Calculated properties

trigonal CrRbSe2 [P-3m1]; SevenNet-0 (machine-learned potential); lowest q = 0 optical phonon frequency ν_opt (minus sign if imaginary): 60.57 1/cm
tetragonal PtSi2V2 [P4/mbm]; SevenNet-l3i5 (machine-learned potential); lowest q = 0 optical phonon frequency ν_opt (minus sign if imaginary): 27.31 1/cm
rhombohedral Co4IrNi2 [R3m]; PBEsol; lowest q = 0 optical phonon frequency ν_opt (minus sign if imaginary): 60.47 1/cm
tetragonal Hg5SeTe4 [I-4]; PBEsol; lowest q = 0 optical phonon frequency ν_opt (minus sign if imaginary): 23.83 1/cm
monoclinic Al5As2P3 [C2]; PBEsol; lowest q = 0 optical phonon frequency ν_opt (minus sign if imaginary): 122.5 1/cm
V7Co [I4/mmm]; MACE-MPA-0 (machine-learned potential); lowest q = 0 optical phonon frequency ν_opt (minus sign if imaginary): 140.6 1/cm
Cs2FeF6 [P-3m1]; PBEsol; lowest q = 0 optical phonon frequency ν_opt (minus sign if imaginary): -211.8 1/cm
orthorhombic Ru2V3W [Cmmm]; PET-OMat-S (machine-learned potential); lowest q = 0 optical phonon frequency ν_opt (minus sign if imaginary): 117.8 1/cm
monoclinic Ca4InPd [C2/c]; PBEsol; lowest q = 0 optical phonon frequency ν_opt (minus sign if imaginary): 46.23 1/cm
tetragonal Ir2LaMg4 [P42/mnm]; PET-OMat-S (machine-learned potential); lowest q = 0 optical phonon frequency ν_opt (minus sign if imaginary): 63.57 1/cm
monoclinic Ag2Au3In2 [C2/m]; MACE-MPA-0 (machine-learned potential); lowest q = 0 optical phonon frequency ν_opt (minus sign if imaginary): 35.40 1/cm
orthorhombic Hf6MnZn5 [Immm]; SevenNet-l3i5 (machine-learned potential); lowest q = 0 optical phonon frequency ν_opt (minus sign if imaginary): 46.66 1/cm
tetragonal BaSr4Zn [P4/mmm]; PET-OMAD-S (machine-learned potential); lowest q = 0 optical phonon frequency ν_opt (minus sign if imaginary): 31.13 1/cm
hexagonal Au2CaIn [P63/mmc]; PBEsol; lowest q = 0 optical phonon frequency ν_opt (minus sign if imaginary): 48.39 1/cm
Mg2RuSn [P63/mmc]; PBEsol; lowest q = 0 optical phonon frequency ν_opt (minus sign if imaginary): 69.09 1/cm
rhombohedral Ni3PdSc4 [R-3m]; PET-OMat-S (machine-learned potential); lowest q = 0 optical phonon frequency ν_opt (minus sign if imaginary): 68.55 1/cm
monoclinic Al3GaInSb5 [Cm]; PBEsol; lowest q = 0 optical phonon frequency ν_opt (minus sign if imaginary): 40.08 1/cm
tetragonal AlBi2Ga [I-42d]; PBEsol; lowest q = 0 optical phonon frequency ν_opt (minus sign if imaginary): 34.07 1/cm
Y3IrAg2 [P-3m1]; PBEsol; lowest q = 0 optical phonon frequency ν_opt (minus sign if imaginary): 64.21 1/cm
rhombohedral Cu2InIrSc4 [R-3m]; PET-OMat-S (machine-learned potential); lowest q = 0 optical phonon frequency ν_opt (minus sign if imaginary): 60.72 1/cm
CaYCuTe3 [P21/m]; PET-OMAD-S+D3(BJ) (machine-learned potential); lowest q = 0 optical phonon frequency ν_opt (minus sign if imaginary): 40.44 1/cm
cubic FeGaMnV [F-43m]; PET-OMat-S (machine-learned potential); lowest q = 0 optical phonon frequency ν_opt (minus sign if imaginary): 203.8 1/cm
orthorhombic F4MgPd [Cmmm]; PBEsol; lowest q = 0 optical phonon frequency ν_opt (minus sign if imaginary): -131.8 1/cm
orthorhombic AsNi2Sn [Pmmn]; MACE-MPA-0 (machine-learned potential); lowest q = 0 optical phonon frequency ν_opt (minus sign if imaginary): 74.47 1/cm